r²SCAN+rVV10 gives the ligand transfer F* + Al(C2H5)3 → C2H5* + AlF(C2H5)2, which hands C2H5 to a top Si atom (originally bonded to 3 O and 1 F) on amorphous SiO2 surface with an F coverage of 4.1 nm⁻² (1.45 nm² surface cell) (remark: one patch of a glass that a learned potential made; the surface is metastable, as it has a lower form) a r(C–Si) for the newly formed bond, product of 1.83 Å.